Simulation summary

- HfAl2O5 in the amorphous state, one Ne atom, at one cell's bottleneck, in a ring of 3 Al, 1 Hf and 4 O atoms, centred 2.01 Å from the nearest atom of the undisturbed glass, closest contact Ne to O 2.18 Å: r2SCAN+rVV10 (remark: not checked against measurements; a learned potential made the glass; bonds of the glass change) barrier to permeation (highest point of the easiest path through the glass, relative to the free gas) 2.34 eV, barrier to diffusion (highest point of the easiest path through the glass, relative to the lowest site) 2.15 eV, zero-point correction to the barrier to permeation 0.05 eV